DFT results

Task: estimate the r2SCAN result for an O atom (bonded to 1 In and 3 Zn; 2.55 Å from the defect) at an O vacancy (charge +2; the missing O was bonded to 1 In and 3 Zn; nearest metals Zn at 2.2 Å, Zn at 2.2 Å, In at 2.6 Å, Zn at 2.6 Å and Zn at 3.5 Å) in indium zinc oxide (amorphous, 1 In per 3 Zn) (remark: such values missed their lab check; a learned potential made the glass).
Answer: C_Q(¹⁷O) -2.28 MHz and EFG asymmetry parameter η 0.79